Calculated properties

According to r²SCAN, the type-I clathrate Ba4Si23 (100) surface (top layer Ba3Si6, then 2 Si) has a workfunction of 2.89 eV. At the r²SCAN level, the (001) surface of LaMgSi2 (space group I41/amd) (ending in 2 Mg over Si) shows a workfunction of 3.92 eV. At the r²SCAN level, the Ga2PdMg3Y3 (11-20) surface (space group P-62m, no. 189) (top layer 2 Mg, then PdGa2) shows a workfunction of 3.76 eV. According to r²SCAN, the CoMn3 (001) surface (space group Immm, no. 71) (top layer 2 Mn, then MnCo) has a workfunction of 4.59 eV. According to r²SCAN+rVV10, the La6SiP2Se3 (11-2) surface (space group C2/m, no. 12) (top layer La6SiP2Se3, then La6SiP2Se3) has a workfunction of 2.87 eV. According to r²SCAN, the Zr9S2 (001) surface (space group I4_1/amd, no. 141) (top layer 2 Zr, then 4 S) has a workfunction of 3.52 eV. At the r²SCAN level, the (211) surface of LaCu2O4 (space group I41/a) (ending in O over LaO) shows a workfunction of 4.59 eV. According to r²SCAN, the RhEuSi3 (101) surface (space group I4mm, no. 107) (top layer Eu, then Si) has a workfunction of 2.17 eV. According to r²SCAN, the Al3RuSc2 (0001) surface (space group P6_3/mmc, no. 194) (top layer 3 Al, then Sc) has a workfunction of 4.73 eV. According to r²SCAN, the Sc3Ba4O10 (101) surface (space group I4/mmm, no. 139) (top layer O, then ScO, O and Ba) has a workfunction of 4.58 eV. At the r²SCAN level, the Ti3Se4 (110) surface (space group C2/m, no. 12) (top layer Se, then Ti and Se) shows a workfunction of 4.65 eV. At the r²SCAN level, the (101) surface of Sr2Pb2EuCu3O8 (space group P4/mmm) (ending in 0.5 O (out of CuO2) over half a plane of Cu, CuO1.5 (out of CuO2) and O) shows a workfunction of 4.16 eV.